First-principles data

compound; method; result
film of Ba2PCl (10-14) on silicon (111); r²SCAN+rVV10; shortest distance across 2.30 Å
film of TiRu (100) on hexagonal cadmium sulfide (11-20); r²SCAN+rVV10; "shortest distance across 2.39 Å; interface dipole -0.883 eV"